Langmuir–Hinshelwood step cyclo[CH(O)CHCH2CH2CHCH](a) + O(a) → cyclo[CH(O)CHCH2CHCHCH](a) + OH(a) over Rh(211) by harmonic transition-state theory on r²SCAN+rVV10//rev-vdW-DF2 (remark: the same calculation in rev-vdW-DF2 missed its lab check on barriers; the slab's lower magnetic state isn't used) → log10 k_fwd (s⁻¹ per site, unit coverages) at 200 °C 3.3, log10 k_fwd (s⁻¹ per site, unit coverages) at 300 °C 5.0, log10 k_fwd (s⁻¹ per site, unit coverages) at 400 °C 6.2, base-10 logarithm of the per-site reverse rate constant in s⁻¹ at 300 °C and unit coverages -1.7
reaction Si(CH3)(OC(CH3)(CHC(CH3)(O)))* → acac* + SiCH3* on Ir(111), acac: acetylacetonate by harmonic transition-state theory on rev-vdW-DF2 (remark: this method missed its lab check on barriers) → log10 of the rate constant of the forward reaction in s⁻¹ at 200 °C 6.8, log10 of the rate constant of the forward reaction in s⁻¹ at 300 °C 7.9, log10 of the rate constant of the forward reaction in s⁻¹ at 400 °C 8.6, base-10 logarithm of the per-site reverse rate constant in s⁻¹ at 300 °C and unit coverages 9.3
the reaction CH3C(C)O* → CH3CO* + C* on Ru(0001) by harmonic transition-state theory on rev-vdW-DF2 (remark: this method missed its lab check on barriers) → log10 of the rate constant of the forward reaction in s⁻¹ at 200 °C 7.8, log10 of the rate constant of the forward reaction in s⁻¹ at 300 °C 8.6, log10 of the rate constant of the forward reaction in s⁻¹ at 400 °C 9.2, base-10 logarithm of the per-site reverse rate constant in s⁻¹ at 300 °C and unit coverages 6.9
MoO2F2* → MoOF2* + O* on Mo(110) by harmonic transition-state theory on rev-vdW-DF2 (remark: this method missed its lab check on barriers; it probably has a faster way to split) → log10 of the rate constant of the forward reaction in s⁻¹ at 200 °C 10.5, log10 of the rate constant of the forward reaction in s⁻¹ at 300 °C 10.9, log10 of the rate constant of the forward reaction in s⁻¹ at 400 °C 11.2, base-10 logarithm of the per-site reverse rate constant in s⁻¹ at 300 °C and unit coverages 7.3, base-10 logarithm of the reactive sticking coefficient at 300 °C 0.0
reaction Ti(N(CH3)2)3* → Ti(N(CH3)2)2* + N(CH3)2* on Si-terminated TiSi(210) (axes b < c < a) by harmonic transition-state theory on optB88-vdW//rev-vdW-DF2 (remark: the same calculation in rev-vdW-DF2 missed its lab check on barriers) → log10 of the rate constant of the forward reaction in s⁻¹ at 200 °C 4.6, log10 of the rate constant of the forward reaction in s⁻¹ at 300 °C 6.3, log10 of the rate constant of the forward reaction in s⁻¹ at 400 °C 7.5, base-10 logarithm of the per-site reverse rate constant in s⁻¹ at 300 °C and unit coverages 10.3